DFT results

r2SCAN+rVV10//rev-vdW-DF2 gives the reaction Ir(EtCp)(chd)* → Ir(cyclo[C(CHCH3)CHCHCHCH])(chd)* + H* on Ir(211) precovered with 1.6 (EtCp) per nm² (1.82 nm² cell, chd: 1,3-cyclohexadiene) (remark: the same calculation in rev-vdW-DF2 missed its lab check on clean surfaces' barriers; an adsorbate's ring lies on the surface, and has nearly left its metal) an activation barrier from the adsorbed reactant of 0.85 eV.

r2SCAN + defect scattering theory predicts that Cl at a vacancy of Os near Os on Al's site in OsAl [Pm-3m] (remark: not checked against measurements; spin-orbit coupling would change it) has a residual resistivity in the dilute limit of 15.7 μΩ cm per at.%.

r2SCAN molecular dynamics predicts that one impact of a neutral 25 eV Ar atom on single-silanol α-cristobalite SiO2(101) (4.9 nm⁻²) dosed with 2.5 nm⁻² HF (incident along the normal, on a line that passes 1.30 Å from O 1.1 Å below the top and 0.26 Å from Si 2.1 Å below the top, slab at 0 K, depths below the host's highest atom, negative above it) (remark: one trajectory, not a mean) has a gain in potential energy (at 38.7 fs) of 9.46 eV, a gain in potential energy (at 44.7 fs) of 13.12 eV, a gain in potential energy (at 80.7 fs) of 13.43 eV, a gain in potential energy (at 101.7 fs) of 9.81 eV, a gain in potential energy (at 121.2 fs) of 8.98 eV and a gain in potential energy (at 160.2 fs) of 9.31 eV.

r2SCAN ΔSCF on r2SCAN+rVV10 geometries predicts that an N atom (in C2H6N; bonded to 2 C, and to Hf of the surface) of the adsorbed product of the step ZrCp(NMe2)3 → Zr(C5H5)(NMe2)2* + NMe2* on bare monoclinic HfO2(-111) (coverage 0.76 per nm²) (remark: not checked against measurements; the product may have lower forms) has a core-level N 1s binding-energy shift (relative to N bonded to 2 C and Zr in gaseous ZrCp(NMe2)3, a mean over 3 such atoms) of -0.66 eV, an initial-state part of the N 1s shift (relative to N bonded to 2 C and Zr in gaseous ZrCp(NMe2)3, a mean over 3 such atoms) of 0.20 eV and a final-state (screening) part of the N 1s shift (relative to N bonded to 2 C and Zr in gaseous ZrCp(NMe2)3, a mean over 3 such atoms) of -0.86 eV.

PBEsol ΔSCF on r2SCAN+rVV10 geometries gives a Si atom (bonded to 3 O and C) of intact adsorbed (3-aminopropyl)triethoxysilane on (0001) face of ruthenium with 25% of its hcp hollows filled by oxygen in a 2×2 superstructure (coverage 0.57 per nm²) (remark: not checked against measurements) a core-level Si 2p3/2 binding-energy shift (relative to Si bonded to 3 O and C in gaseous APTES, after adding the adsorbate-free surface's work function) of 0.77 eV.

DD-PBE0 on HSE06 geometries predicts that Se on O's site in monoclinic ZrO2 [P21/c] (charge -1, spin 1/2, on the O site with 3 Zr at a mean 2.09 Å, about C1 symmetry, nucleus: Zr with 7 O at 2.06 to 2.29 Å, 3.13 Å from the atom with the most spin) (remark: hardly checked against measurements for such a metal; the orbital term is left out, and may be large; the isotropic part lacks core polarization) has an axial ⁹¹Zr hyperfine coupling b (A∥ = a + 2b) of -6.57 MHz.

HSE06 on r2SCAN+rVV10 geometries predicts that cubic zinc-blende Zn0.67Mg0.33O with Sc substituted on 12.5% of the cation sites and 6.25% of the cation sites left vacant for charge compensation (stress-free, one quasi-random Zn23Mg16Sc6O48 cell) (remark: this method missed its lab check) has a calculated band gap (counting any defect levels) of 3.26 eV.

PBEsol on HSE06 geometries gives the Mg–N complex (Mg_Si–N_C) in 4H-silicon carbide (4H polytype, charge +1, spin 1, on the hexagonal site of C and the quasi-cubic site of Si, about Cs symmetry, nucleus: Si with 4 C at 1.87 to 1.90 Å, 1.87 Å from the atom with the most spin, mean of 2 alike) a net spin on the atom (in its Voronoi cell) of 0.012 electrons.